Calculated properties

Cu7Mn11O24 (P1) | DFT (r2SCAN) (remark: the magnetic order is undecided) | net magnetization: 0.14 μ_B/atom
wurtzite ZnSe (P63mc) | r2SCANh | net magnetization: 0.00 μ_B/atom
CaPdCu (No. 74) | r2SCAN+rVV10 | net magnetization: 0.00 μ_B/atom
Mn₃O₄ (No. 141) | r2SCAN+U | net magnetization: 0.00 μ_B/atom; vs measured: saturation moment per atom = 0.264 μB (body-centred tetragonal)
ZnGa₈V₇O₂₄ (No. 164) | r2SCAN+U (remark: the magnetic order is undecided) | net magnetization: 0.33 μ_B/atom
CdBiSb (No. 1) | r2SCAN+rVV10 | net magnetization: 0.00 μ_B/atom
Pb₃SnS₄ (No. 221) | r2SCAN+rVV10 | net magnetization: 0.00 μ_B/atom
Ta2Fe3Ge (P63/mmc) | r2SCAN+rVV10 | net magnetization: 0.00 μ_B/atom
PdSc₈In₇F₄₈ (No. 2) | DFT (r2SCAN) (remark: the magnetic order is undecided) | net magnetization: 0.02 μ_B/atom
Pd₅HgP (No. 123) | DFT (r2SCAN) | net magnetization: 0.00 μ_B/atom
ordered Hg₀.₁₂₅Cd₀.₈₇₅Te (No. 216) | r2SCAN+rVV10 | net magnetization: 0.00 μ_B/atom
ScAuSi (P-6m2) | DFT (r2SCAN) | net magnetization: 0.00 μ_B/atom
Ag₄PbZn₇In₄Te₁₆ (No. 82) | HSEsol | net magnetization: 0.00 μ_B/atom
TlNb₆Te₈ (No. 147) | DFT (r2SCAN) | net magnetization: 0.00 μ_B/atom
Sr2Cd3 (Cmcm) | DFT (r2SCAN) | net magnetization: 0.00 μ_B/atom
Cs₃BS₃ (No. 14) | hybrid DFT (HSE06) | net magnetization: 0.00 μ_B/atom
Yb₃PbO (No. 221) | DFT (r2SCAN) | net magnetization: 0.00 μ_B/atom
CoGa8Sn7F40 (C2) | DFT (r2SCAN) (remark: the magnetic order is undecided) | net magnetization: 0.05 μ_B/atom
LaAgBi₂ (No. 129) | r2SCAN+rVV10 | net magnetization: 0.00 μ_B/atom
MgMnGeO₄ (No. 91) | r2SCAN+U | net magnetization: 0.00 μ_B/atom
Na₂HgSnS₄ (No. 82) | r2SCAN+rVV10 | net magnetization: 0.00 μ_B/atom
ordered In₀.₇₅Al₀.₂₅N (No. 8) | r2SCANh | net magnetization: 0.00 μ_B/atom
cubic NiP₂ (No. 205) | DFT (r2SCAN) | net magnetization: 0.00 μ_B/atom
CdAu₂F₈ (No. 124) | DFT (r2SCAN) | net magnetization: 0.00 μ_B/atom